{"compound": "cubic Na1 Rb1 Te1", "space_group": "F4̄3m, cubic", "method": "GGA-PBEsol", "volume per atom [A^3/atom]": 42}
{"compound": "trigonal Si3 Sn1", "space_group": "P3̄m1, trigonal", "system": "phosphorus replacing silicon (next to 4 Si), site fraction 1/24", "method": "GGA-PBEsol", "remark": "doubtful", "total spin magnetic moment of the cell [μB]": 0.243, "largest atomic spin magnetic moment [μB]": 0.015}